Q: What does r2SCAN+rVV10 give for Cr1 Se4 V1 (space group P2/m)?
A: The heat of formation is -0.74 eV/atom.

Q: What does r2SCAN meta-GGA give for DyPt2In (space group P63/mmc)?
A: The bulk modulus B0 is 137 GPa.

Task: estimate the r2SCAN meta-GGA result for Al2 Ga1 Ti2 (space group P4/m).
Answer: ε2^inter(0.5 eV) 67, ε2^inter(0.75 eV) 44, ε2^inter(1 eV) 34, ε2^inter(1.25 eV) 28, ε2^inter(1.5 eV) 26 and ε2^inter(2 eV) 18

Task: estimate the r2SCAN+rVV10 result for K1 Na1 S2 Sn1 (space group C2/m).
Answer: average Bader volume of K 23.6 Å³, average Bader volume of Na 9.5 Å³, average Bader volume of Sn 35.6 Å³ and average Bader volume of S 34.9 Å³

Task: estimate the r2SCAN meta-GGA result for Fe1 Ni2 (space group Cmcm).
Answer: plasma frequency ωp 6.44 eV, Fermi velocity vF (rms) 4.17 ×10⁵ m/s, ρ0 × λ 6.98 ×10⁻¹⁶ Ω m², lowest Drude plasma frequency 5.75 eV, maximum plasma frequency 7.22 eV and product of bulk resistivity and mean free path (ρ0λ) along the optimal axis 4.82 ×10⁻¹⁶ Ω m²

Q: What does r2SCAN meta-GGA give for Au1 Pt9 Ti2 (space group P4/mmm)?
A: The Fermi-level density of states g(EF) in the presence of SOC is 0.68 per eV per atom.

Task: estimate the r2SCAN + spin-orbit coupling result for C8H10N14O4 (space group P-1).
Answer: valence-band spin splitting 0.00 meV, spin-splitting parameter α of the valence band 0.00 eV Å, SOC-induced conduction-band spin splitting 0.00 meV and k-linear conduction-band spin-splitting coefficient 0.00 eV Å

Q: What does r2SCAN+rVV10 shifted to the HSE06 gap give for C₁₇H₁₆ClNO (space group P2₁)?
A: The photon energy at which the direct absorption coefficient reaches 1 μm⁻¹ is 4.10 eV, the computed absorption onset energy minus bandgap is 0.16 eV, the photon energy at which the direct absorption coefficient reaches 10 μm⁻¹ is 4.14 eV, the direct absorption coefficient at 589 nm is 0.00 per μm and the limiting efficiency of a 0.5-micrometre-thick solar cell based on the direct absorption spectrum is 0.0 %.